Calculations on gaseous PH2(OH) (name: hydroxyphosphine) with binary-encounter-Bethe (BEB) theory on G0W0 levels//ωB97X-D3(BJ) (remark: not checked against measurements) yield a kiz (Maxwellian, Te = 2 eV) of 1.7e-16 m³/s, a kiz (Maxwellian, Te = 3 eV) of 1.3e-15 m³/s, a kiz (Maxwellian, Te = 5 eV) of 8.6e-15 m³/s and a kiz (Maxwellian, Te = 10 eV) of 4.4e-14 m³/s.
With binary-encounter-Bethe (BEB) theory on Hartree-Fock orbitals with an ωB97M-V threshold, we obtain for gaseous NiI(NH2) (name: amidoiodonickel) (remark: not checked against measurements) a kiz (Maxwellian, Te = 2 eV) of 6.2e-16 m³/s.
Calculations on gaseous BMe(OiPr) (name: isopropoxo(methyl)boron) with binary-encounter-Bethe (BEB) theory on G0W0 levels//ωB97X-D3(BJ) (remark: not checked against measurements) yield a kiz (Maxwellian, Te = 2 eV) of 4.8e-16 m³/s, a kiz (Maxwellian, Te = 3 eV) of 3.2e-15 m³/s, a kiz (Maxwellian, Te = 5 eV) of 2e-14 m³/s and a kiz (Maxwellian, Te = 10 eV) of 1e-13 m³/s.
Calculations on gaseous AlCl2(dmp) (name: dichloro(3-dimethylaminopropyl)aluminium) with binary-encounter-Bethe (BEB) theory on G0W0 levels//ωB97X-D3(BJ) (remark: not checked against measurements) yield a kiz (Maxwellian, Te = 2 eV) of 5.5e-16 m³/s, a kiz (Maxwellian, Te = 3 eV) of 4.9e-15 m³/s, a kiz (Maxwellian, Te = 5 eV) of 3.4e-14 m³/s and a kiz (Maxwellian, Te = 10 eV) of 1.8e-13 m³/s.
With binary-encounter-Bethe (BEB) theory on G0W0 levels//ωB97X-D3(BJ), we obtain for gaseous Mo(CO)4(NH3) (name: amminetetracarbonylmolybdenum) (remark: not checked against measurements) a kiz (Maxwellian, Te = 2 eV) of 1.5e-15 m³/s, a kiz (Maxwellian, Te = 3 eV) of 7.8e-15 m³/s, a kiz (Maxwellian, Te = 5 eV) of 3.7e-14 m³/s and a kiz (Maxwellian, Te = 10 eV) of 1.6e-13 m³/s.
Calculations on gaseous TeF (name: tellurium monofluoride) with binary-encounter-Bethe (BEB) theory on G0W0 levels//ωB97X-D3(BJ) (remark: not checked against measurements) yield a kiz (Maxwellian, Te = 2 eV) of 3.8e-16 m³/s, a kiz (Maxwellian, Te = 3 eV) of 2.4e-15 m³/s, a kiz (Maxwellian, Te = 5 eV) of 1.2e-14 m³/s and a kiz (Maxwellian, Te = 10 eV) of 5.1e-14 m³/s.
With binary-encounter-Bethe (BEB) theory on G0W0 levels//ωB97X-D3(BJ), we obtain for gaseous C2HF5 (name: pentafluoroethane) (remark: not checked against measurements) a kiz (Maxwellian, Te = 2 eV) of 1.6e-17 m³/s, a kiz (Maxwellian, Te = 3 eV) of 2.9e-16 m³/s, a kiz (Maxwellian, Te = 5 eV) of 3.8e-15 m³/s and a kiz (Maxwellian, Te = 10 eV) of 3.3e-14 m³/s.
With binary-encounter-Bethe (BEB) theory on G0W0 levels//ωB97X-D3(BJ), we obtain for gaseous ZnH(OEt) (name: ethoxohydridozinc) (remark: not checked against measurements) a kiz (Maxwellian, Te = 2 eV) of 2.2e-16 m³/s, a kiz (Maxwellian, Te = 3 eV) of 1.9e-15 m³/s, a kiz (Maxwellian, Te = 5 eV) of 1.3e-14 m³/s and a kiz (Maxwellian, Te = 10 eV) of 6.9e-14 m³/s.
With binary-encounter-Bethe (BEB) theory on Hartree-Fock orbitals with an ωB97M-V threshold, we obtain for gaseous ScEt2(OH) (name: diethyl(hydroxo)scandium) (remark: not checked against measurements) a kiz (Maxwellian, Te = 2 eV) of 6.8e-16 m³/s, a kiz (Maxwellian, Te = 3 eV) of 4.4e-15 m³/s, a kiz (Maxwellian, Te = 5 eV) of 2.5e-14 m³/s and a kiz (Maxwellian, Te = 10 eV) of 1.2e-13 m³/s.
With binary-encounter-Bethe (BEB) theory on G0W0 levels//ωB97X-D3(BJ), we obtain for gaseous HfH(NMe2) (name: (dimethylamido)hydridohafnium) (remark: not checked against measurements; the spin-orbit correction may lower a closed shell slightly too much) a kiz (Maxwellian, Te = 2 eV) of 2.4e-15 m³/s, a kiz (Maxwellian, Te = 3 eV) of 1e-14 m³/s, a kiz (Maxwellian, Te = 5 eV) of 4e-14 m³/s and a kiz (Maxwellian, Te = 10 eV) of 1.5e-13 m³/s.
With binary-encounter-Bethe (BEB) theory on G0W0 levels//ωB97X-D3(BJ), we obtain for gaseous SbCl2(SMe) (name: dichloro(methanethiolato)antimony) (remark: not checked against measurements) a kiz (Maxwellian, Te = 2 eV) of 5.6e-16 m³/s, a kiz (Maxwellian, Te = 3 eV) of 4.6e-15 m³/s, a kiz (Maxwellian, Te = 5 eV) of 2.9e-14 m³/s and a kiz (Maxwellian, Te = 10 eV) of 1.4e-13 m³/s.
With binary-encounter-Bethe (BEB) theory on G0W0 levels//ωB97X-D3(BJ), we obtain for gaseous Te(SiH3)Cl (name: chloro(silyl)tellurium) (remark: not checked against measurements) a kiz (Maxwellian, Te = 2 eV) of 6.9e-16 m³/s, a kiz (Maxwellian, Te = 3 eV) of 4.7e-15 m³/s, a kiz (Maxwellian, Te = 5 eV) of 2.6e-14 m³/s and a kiz (Maxwellian, Te = 10 eV) of 1.2e-13 m³/s.
Calculations on gaseous RuF(CO)2 (name: dicarbonylfluororuthenium) with binary-encounter-Bethe (BEB) theory on G0W0 levels//ωB97X-D3(BJ) (remark: not checked against measurements) yield a kiz (Maxwellian, Te = 2 eV) of 2.5e-16 m³/s, a kiz (Maxwellian, Te = 3 eV) of 2e-15 m³/s, a kiz (Maxwellian, Te = 5 eV) of 1.4e-14 m³/s and a kiz (Maxwellian, Te = 10 eV) of 7.5e-14 m³/s.
Calculations on gaseous SeMe2 (name: dimethylselenium) with binary-encounter-Bethe (BEB) theory on G0W0 levels//ωB97X-D3(BJ) (remark: not checked against measurements) yield a kiz (Maxwellian, Te = 2 eV) of 6e-16 m³/s, a kiz (Maxwellian, Te = 3 eV) of 3.7e-15 m³/s, a kiz (Maxwellian, Te = 5 eV) of 2e-14 m³/s and a kiz (Maxwellian, Te = 10 eV) of 9e-14 m³/s.
Calculations on gaseous Hf(CF3)(OMe)3 (name: trimethoxo(trifluoromethyl)hafnium) with binary-encounter-Bethe (BEB) theory on G0W0 levels//ωB97X-D3(BJ) (remark: not checked against measurements) yield a kiz (Maxwellian, Te = 2 eV) of 3.2e-16 m³/s, a kiz (Maxwellian, Te = 3 eV) of 3.1e-15 m³/s, a kiz (Maxwellian, Te = 5 eV) of 2.3e-14 m³/s and a kiz (Maxwellian, Te = 10 eV) of 1.4e-13 m³/s.
Calculations on gaseous Rh(hfac)(CO) (name: carbonyl(hexafluoroacetylacetonato)rhodium) with binary-encounter-Bethe (BEB) theory on Hartree-Fock orbitals with an ωB97M-V threshold (remark: not checked against measurements) yield a kiz (Maxwellian, Te = 2 eV) of 3.4e-16 m³/s, a kiz (Maxwellian, Te = 3 eV) of 2.6e-15 m³/s and a kiz (Maxwellian, Te = 5 eV) of 1.8e-14 m³/s.
Calculations on gaseous SnH2(PH3) (name: dihydrido(phosphine)tin) with binary-encounter-Bethe (BEB) theory on G0W0 levels//ωB97X-D3(BJ) (remark: not checked against measurements) yield a kiz (Maxwellian, Te = 2 eV) of 1e-15 m³/s, a kiz (Maxwellian, Te = 3 eV) of 5.8e-15 m³/s, a kiz (Maxwellian, Te = 5 eV) of 2.8e-14 m³/s and a kiz (Maxwellian, Te = 10 eV) of 1.1e-13 m³/s.
Calculations on gaseous Si(SiH3)F2 (name: difluoro(silyl)silicon) with binary-encounter-Bethe (BEB) theory on G0W0 levels//ωB97X-D3(BJ) (remark: not checked against measurements) yield a kiz (Maxwellian, Te = 2 eV) of 2.2e-16 m³/s, a kiz (Maxwellian, Te = 3 eV) of 1.7e-15 m³/s, a kiz (Maxwellian, Te = 5 eV) of 1.1e-14 m³/s and a kiz (Maxwellian, Te = 10 eV) of 6.2e-14 m³/s.
With binary-encounter-Bethe (BEB) theory on G0W0 levels//ωB97X-D3(BJ), we obtain for gaseous Ti(SiCl3)Cl3 (name: trichloro(trichlorosilyl)titanium) (remark: not checked against measurements) a kiz (Maxwellian, Te = 2 eV) of 4.3e-16 m³/s, a kiz (Maxwellian, Te = 3 eV) of 4.4e-15 m³/s, a kiz (Maxwellian, Te = 5 eV) of 3.3e-14 m³/s and a kiz (Maxwellian, Te = 10 eV) of 1.8e-13 m³/s.
Calculations on gaseous Si2H5Cl (name: chlorodisilane) with binary-encounter-Bethe (BEB) theory on G0W0 levels//ωB97X-D3(BJ) (remark: not checked against measurements) yield a kiz (Maxwellian, Te = 2 eV) of 2.5e-16 m³/s, a kiz (Maxwellian, Te = 3 eV) of 2.4e-15 m³/s, a kiz (Maxwellian, Te = 5 eV) of 1.7e-14 m³/s and a kiz (Maxwellian, Te = 10 eV) of 9.1e-14 m³/s.
Calculations on gaseous La(NMe2)3 (name: tris(dimethylamido)lanthanum) with binary-encounter-Bethe (BEB) theory on G0W0 levels//ωB97X-D3(BJ) (remark: not checked against measurements) yield a kiz (Maxwellian, Te = 2 eV) of 2.1e-15 m³/s, a kiz (Maxwellian, Te = 3 eV) of 1.2e-14 m³/s, a kiz (Maxwellian, Te = 5 eV) of 5.9e-14 m³/s and a kiz (Maxwellian, Te = 10 eV) of 2.6e-13 m³/s.
With binary-encounter-Bethe (BEB) theory on G0W0 levels//ωB97X-D3(BJ), we obtain for gaseous AuMe (name: methylgold) (remark: not checked against measurements) a kiz (Maxwellian, Te = 2 eV) of 3.9e-16 m³/s, a kiz (Maxwellian, Te = 3 eV) of 2.9e-15 m³/s, a kiz (Maxwellian, Te = 5 eV) of 1.7e-14 m³/s and a kiz (Maxwellian, Te = 10 eV) of 8.1e-14 m³/s.
With binary-encounter-Bethe (BEB) theory on G0W0 levels//ωB97X-D3(BJ), we obtain for gaseous SO2(OH) (name: hydroxodioxosulfur) (remark: not checked against measurements) a kiz (Maxwellian, Te = 2 eV) of 5.7e-17 m³/s, a kiz (Maxwellian, Te = 3 eV) of 6.7e-16 m³/s, a kiz (Maxwellian, Te = 5 eV) of 5.8e-15 m³/s and a kiz (Maxwellian, Te = 10 eV) of 3.9e-14 m³/s.
With binary-encounter-Bethe (BEB) theory on G0W0 levels//ωB97X-D3(BJ), we obtain for gaseous NiMe2(cod) (name: (1,5-cyclooctadiene)dimethylnickel) (remark: not checked against measurements) a kiz (Maxwellian, Te = 2 eV) of 1.3e-15 m³/s, a kiz (Maxwellian, Te = 3 eV) of 8.3e-15 m³/s, a kiz (Maxwellian, Te = 5 eV) of 4.7e-14 m³/s and a kiz (Maxwellian, Te = 10 eV) of 2.3e-13 m³/s.
With binary-encounter-Bethe (BEB) theory on G0W0 levels//ωB97X-D3(BJ), we obtain for gaseous Nb(SiH3)Cl4 (name: tetrachloro(silyl)niobium) (remark: not checked against measurements) a kiz (Maxwellian, Te = 2 eV) of 5e-16 m³/s, a kiz (Maxwellian, Te = 3 eV) of 4.6e-15 m³/s, a kiz (Maxwellian, Te = 5 eV) of 3.2e-14 m³/s and a kiz (Maxwellian, Te = 10 eV) of 1.7e-13 m³/s.
With binary-encounter-Bethe (BEB) theory on G0W0 levels//ωB97X-D3(BJ), we obtain for gaseous BMeBr2 (name: dibromo(methyl)borane) (remark: not checked against measurements) a kiz (Maxwellian, Te = 2 eV) of 3.3e-16 m³/s, a kiz (Maxwellian, Te = 3 eV) of 3e-15 m³/s, a kiz (Maxwellian, Te = 5 eV) of 2e-14 m³/s and a kiz (Maxwellian, Te = 10 eV) of 1e-13 m³/s.
Calculations on gaseous AlMe2(GeH3) (name: (germyl)dimethylaluminium) with binary-encounter-Bethe (BEB) theory on G0W0 levels//ωB97X-D3(BJ) (remark: not checked against measurements) yield a kiz (Maxwellian, Te = 2 eV) of 5e-16 m³/s, a kiz (Maxwellian, Te = 3 eV) of 4e-15 m³/s, a kiz (Maxwellian, Te = 5 eV) of 2.5e-14 m³/s and a kiz (Maxwellian, Te = 10 eV) of 1.2e-13 m³/s.
Calculations on gaseous SnH(CF3) (name: hydrido(trifluoromethyl)tin) with binary-encounter-Bethe (BEB) theory on G0W0 levels//ωB97X-D3(BJ) (remark: not checked against measurements) yield a kiz (Maxwellian, Te = 2 eV) of 2.4e-16 m³/s, a kiz (Maxwellian, Te = 3 eV) of 1.8e-15 m³/s, a kiz (Maxwellian, Te = 5 eV) of 1.1e-14 m³/s and a kiz (Maxwellian, Te = 10 eV) of 5.9e-14 m³/s.
With binary-encounter-Bethe (BEB) theory on G0W0 levels//ωB97X-D3(BJ), we obtain for gaseous TiCl3(NEt2) (name: trichloro(diethylamido)titanium) (remark: not checked against measurements) a kiz (Maxwellian, Te = 2 eV) of 5.1e-16 m³/s, a kiz (Maxwellian, Te = 3 eV) of 4.8e-15 m³/s, a kiz (Maxwellian, Te = 5 eV) of 3.4e-14 m³/s and a kiz (Maxwellian, Te = 10 eV) of 1.9e-13 m³/s.
With binary-encounter-Bethe (BEB) theory on Hartree-Fock orbitals with an ωB97M-V threshold, we obtain for gaseous PO2(OH) (name: hydroxodioxophosphorus) (remark: not checked against measurements) a kiz (Maxwellian, Te = 2 eV) of 2.9e-17 m³/s, a kiz (Maxwellian, Te = 3 eV) of 4.1e-16 m³/s and a kiz (Maxwellian, Te = 5 eV) of 4.1e-15 m³/s.
With binary-encounter-Bethe (BEB) theory on Hartree-Fock orbitals with an ωB97M-V threshold, we obtain for gaseous FeCl(CO)4 (name: tetracarbonylchloroiron) (remark: not checked against measurements) a kiz (Maxwellian, Te = 2 eV) of 3.5e-16 m³/s and a kiz (Maxwellian, Te = 3 eV) of 2.5e-15 m³/s.
Calculations on gaseous BFCl (name: chlorofluoroboron) with binary-encounter-Bethe (BEB) theory on G0W0 levels//ωB97X-D3(BJ) (remark: not checked against measurements) yield a kiz (Maxwellian, Te = 2 eV) of 1e-16 m³/s, a kiz (Maxwellian, Te = 3 eV) of 9.1e-16 m³/s, a kiz (Maxwellian, Te = 5 eV) of 6.5e-15 m³/s and a kiz (Maxwellian, Te = 10 eV) of 3.7e-14 m³/s.